Na3O3N in No. 35 by HSE06 -> theoretical electronic band gap 2.40 eV
In6CdCa in No. 225 by PBEsol -> theoretical electronic band gap 0.00 eV
WLi3O4 in No. 2 by r2SCAN -> theoretical electronic band gap 1.16 eV
Tl2NaPO4 in No. 11 by HSE06 -> theoretical electronic band gap 4.08 eV
BiY3O6 in No. 206 by r2SCAN -> theoretical electronic band gap 2.83 eV
K4BaBi2 in R3m by r2SCAN -> theoretical electronic band gap 0.81 eV
WRbCl6 in No. 148 by HSE06 -> theoretical electronic band gap 1.23 eV
Zn3LiAsSe2 in No. 44 by DD-RSH-CAM with spin-orbit coupling -> theoretical electronic band gap 2.18 eV